{"formula": "gaseous WCpH", "case": "name: (cyclopentadienyl)hydridotungsten", "xc": "G0W0@ωB97X-D3(BJ)//ωB97X-D3(BJ)", "remark": "not checked against measurements", "ionisation energy of occupied level 13, counted from the highest, degenerate levels grouped [eV]": 18.0, "ionisation energy of occupied level 14, counted from the highest, degenerate levels grouped [eV]": 18.4, "ionisation energy of occupied level 15, counted from the highest, degenerate levels grouped [eV]": 22.9, "ionisation energy of occupied level 16, counted from the highest, degenerate levels grouped [eV]": 27.3}